## lanthanum beryllium oxide La2BeO4 [Pnma], (210)-oriented surface
r2SCAN results
surface energy: 0.7 J/m²

## Mo6B5 [Amm2], (013) surface
PBEsol results
surface energy: 3.3 J/m²

## Ta3Ru2 [P4/m], spin-orbit: if heavy
the Boltzmann equation for a metal (on r2SCAN's electron-phonon coupling, with PBEsol's spin-orbit correction) results
phonon-limited resistivity at 300 K in r2SCAN, with any correction for spin-orbit coupling: 109.17 μΩ cm
phonon-limited resistivity at 300 K along the best direction in r2SCAN, with any correction for spin-orbit coupling: 64.34 μΩ cm
ratio of the highest to the lowest resistivity by direction in r2SCAN, with any correction for spin-orbit coupling: 2.60
mean free path of electrons at 300 K in r2SCAN, with any correction for spin-orbit coupling: 1.5 nm
Drude lifetime of the electrons at 300 K in r2SCAN, with any correction for spin-orbit coupling: 3.6 fs
resistivity at 300 K of a square wire 8 nm wide in r2SCAN, with any correction for spin-orbit coupling: 71.3 μΩ cm

## SiC3 [P42/nmc]
r2SCAN results
volume: 14 Å³ per atom